DFT results

spinel magnesium gallate in Fd-3m, No. 227 | GGA-PBEsol (remark: doubtful: it includes the strain energy of another functional's geometry) | enthalpy of formation -2.24 eV atom⁻¹